Calculated properties

reaction HCOOH* → HCO* + OH* on Rh(111) precovered with 1.3 hfac per nm², 1.57 nm² cell, hfac: hexafluoroacetylacetonate by rev-vdW-DF2 (remark: not checked against measurements) => reaction energy (each species adsorbed separately) -0.11 eV
diplatinum silicide (#139), isolated [100] nanowire with a diameter of 1.09 nm, made, 24 atoms per unit cell, composition Pt$_{16}$Si$_8$, T = 300 K, transport along the wire axis, projected onto atomic spheres by r²SCAN => share of the ballistic conductance (on the undercoordinated atoms) 65.0 %